Relaxed structures from a DFT study of these cases:
- bulk tetragonal (P4mm) PbZr0.5Ti0.5O3; ordered alloy, stress-free
- bulk fcc Ag; stress-free
- a shorted capacitor of tetragonal (P4mm) PbZr0.5Ti0.5O3 (001) between Ag(001) electrodes; 16 cation planes thick, ending in (Zr,Ti)O2 below and PbO above, ordered alloy, fcc Ag strained to fit the film, single domain

They can include metastable forms, forms that only their symmetry keeps from distorting, and reference structures, such as a clean host or a free molecule. Many lattices were held, and may come from another functional. Learned potentials proposed many of the starting structures, and made any amorphous part.

A periodic stack of film and electrode (20 Ag, 48 O, 16 Pb, 8 Ti and 8 Zr atoms), relaxed in r2SCAN+rVV10 with its third lattice vector free:
100
Lattice="5.6398 0 0 0 5.6398 0 2.8199 2.8199 45.3508" pbc="T T T"
O 1.364 1.456 1.514
O 4.275 1.456 1.514
O 1.364 4.184 1.514
O 4.275 4.184 1.514
Zr 2.82 5.64 1.839
Ti 5.64 2.82 1.878
O 5.64 2.82 3.644
O 2.82 5.64 3.827
Pb 2.82 2.82 4.183
Pb 5.64 5.64 4.183
O 1.362 1.458 5.763
O 4.278 1.458 5.763
O 1.362 4.181 5.763
O 4.278 4.181 5.763
Ti 5.64 2.82 6.133
Zr 2.82 5.64 6.068
O 5.64 2.82 7.895
O 2.82 5.64 8.065
Pb 2.82 2.82 8.429
Pb 5.64 5.64 8.429
O 1.362 1.458 10.006
O 4.278 1.458 10.006
O 1.362 4.181 10.006
O 4.278 4.181 10.006
Zr 2.82 5.64 10.308
Ti 5.64 2.82 10.376
O 5.64 2.82 12.138
O 2.82 5.64 12.305
Pb 2.82 2.82 12.67
Pb 5.64 5.64 12.67
O 1.362 1.458 14.247
O 4.278 1.458 14.247
O 1.362 4.181 14.247
O 4.278 4.181 14.247
Zr 2.82 5.64 14.547
Ti 5.64 2.82 14.617
O 5.64 2.82 16.379
O 2.82 5.64 16.545
Pb 2.82 2.82 16.91
Pb 5.64 5.64 16.91
O 1.362 1.458 18.487
O 4.278 1.458 18.487
O 1.362 4.181 18.487
O 4.278 4.181 18.487
Zr 2.82 5.64 18.787
Ti 5.64 2.82 18.857
O 5.64 2.82 20.619
O 2.82 5.64 20.784
Pb 2.82 2.82 21.149
Pb 5.64 5.64 21.149
O 4.278 1.458 22.727
O 7.001 1.458 22.727
O 4.278 4.181 22.727
O 7.001 4.181 22.727
Zr 2.82 5.64 23.03
Ti 5.64 2.82 23.095
O 5.64 2.82 24.859
O 2.82 5.64 25.025
Pb 2.82 2.82 25.389
Pb 5.64 5.64 25.389
O 4.28 4.18 26.967
O 7 4.18 26.967
O 4.28 7.1 26.967
O 7 7.1 26.967
Ti 5.64 2.82 27.326
Zr 2.82 5.64 27.296
O 5.64 2.82 29.111
O 2.82 5.64 29.294
Pb 2.82 2.82 29.628
Pb 5.64 5.64 29.628
Ag 4.233 4.227 32.069
Ag 7.047 4.227 32.069
Ag 4.233 7.053 32.069
Ag 7.047 7.053 32.069
Ag 2.82 2.82 34.161
Ag 5.64 2.82 34.171
Ag 2.82 5.64 34.167
Ag 5.64 5.64 34.161
Ag 4.231 4.229 36.259
Ag 7.049 4.229 36.259
Ag 4.231 7.051 36.259
Ag 7.049 7.051 36.259
Ag 2.82 2.82 38.366
Ag 5.64 2.82 38.382
Ag 2.82 5.64 38.364
Ag 5.64 5.64 38.366
Ag 4.225 4.235 40.437
Ag 7.055 4.235 40.437
Ag 4.225 7.045 40.437
Ag 7.055 7.045 40.437
O 4.182 4.278 42.643
O 7.098 4.278 42.643
O 4.182 7.002 42.643
O 7.098 7.002 42.643
Zr 5.64 2.82 42.991
Ti 2.82 5.64 43.046
O 2.82 5.64 44.803
O 5.64 2.82 44.933
Pb 2.82 2.82 45.265
Pb 5.64 5.64 45.265

A periodic stack of film and electrode (20 Ag, 48 O, 16 Pb, 8 Ti and 8 Zr atoms), relaxed in r2SCAN+rVV10 with its third lattice vector free:
100
Lattice="5.6398 0 0 0 5.6398 0 2.8199 2.8199 44.6548" pbc="T T T"
O 1.341 1.479 1.548
O 4.299 1.479 1.548
O 1.341 4.16 1.548
O 4.299 4.16 1.548
Zr 2.82 5.64 1.733
Ti 5.64 2.82 1.979
O 5.64 2.82 3.732
O 2.82 5.64 3.787
Pb 2.82 2.82 4.169
Pb 5.64 5.64 4.169
O 1.362 1.458 5.761
O 4.278 1.458 5.761
O 1.362 4.181 5.761
O 4.278 4.181 5.761
Zr 2.82 5.64 6.015
Ti 5.64 2.82 6.116
O 5.64 2.82 7.886
O 2.82 5.64 8.028
Pb 2.82 2.82 8.373
Pb 5.64 5.64 8.373
O 1.362 1.458 9.972
O 4.278 1.458 9.972
O 1.362 4.181 9.972
O 4.278 4.181 9.972
Zr 2.82 5.64 10.242
Ti 5.64 2.82 10.325
O 5.64 2.82 12.096
O 2.82 5.64 12.252
Pb 2.82 2.82 12.59
Pb 5.64 5.64 12.59
O 1.362 1.458 14.191
O 4.278 1.458 14.191
O 1.362 4.181 14.191
O 4.278 4.181 14.191
Ti 5.64 2.82 14.543
Zr 2.82 5.64 14.463
O 5.64 2.82 16.315
O 2.82 5.64 16.473
Pb 2.82 2.82 16.81
Pb 5.64 5.64 16.81
O 1.362 1.458 18.412
O 4.278 1.458 18.412
O 1.362 4.181 18.412
O 4.278 4.181 18.412
Zr 2.82 5.64 18.685
Ti 5.64 2.82 18.765
O 5.64 2.82 20.536
O 2.82 5.64 20.695
Pb 2.82 2.82 21.031
Pb 5.64 5.64 21.031
O 4.278 1.458 22.633
O 7.001 1.458 22.633
O 4.278 4.181 22.633
O 7.001 4.181 22.633
Zr 2.82 5.64 22.91
Ti 5.64 2.82 22.984
O 5.64 2.82 24.757
O 2.82 5.64 24.919
Pb 2.82 2.82 25.247
Pb 5.64 5.64 25.247
O 4.276 4.184 26.843
O 7.004 4.184 26.843
O 4.276 7.096 26.843
O 7.004 7.096 26.843
Zr 2.82 5.64 27.134
Ti 5.64 2.82 27.181
O 5.64 2.82 28.947
O 2.82 5.64 29.162
Pb 2.82 2.82 29.438
Pb 5.64 5.64 29.438
O 4.283 4.176 30.983
O 6.996 4.176 30.983
O 4.283 7.103 30.983
O 6.996 7.103 30.983
Ti 5.64 2.82 31.331
Zr 2.82 5.64 31.349
Ag 4.238 4.222 33.751
Ag 7.042 4.222 33.751
Ag 4.238 7.058 33.751
Ag 7.042 7.058 33.751
Ag 2.82 2.82 35.843
Ag 5.64 2.82 35.843
Ag 2.82 5.64 35.797
Ag 5.64 5.64 35.843
Ag 4.231 4.228 37.927
Ag 7.048 4.228 37.927
Ag 4.231 7.051 37.927
Ag 7.048 7.051 37.927
Ag 2.82 2.82 40.028
Ag 2.82 5.64 40.007
Ag 5.64 5.64 40.028
Ag 5.64 2.82 40.075
Ag 4.23 4.23 42.111
Ag 7.05 4.23 42.111
Ag 4.23 7.05 42.111
Ag 7.05 7.05 42.111
O 2.82 5.64 43.562
O 5.64 2.82 44.253
Pb 2.82 2.82 44.635
Pb 5.64 5.64 44.635
